PET-MAD-S 1.6 (machine-learned potential) run on Bi₂CaPd₄Zr (space group R3̄m), ε_biax = +1% in the (0001) plane finished: strain energy per atom = 2.031 meV atom⁻¹, mean biaxial stress (tension positive) = 1.569 GPa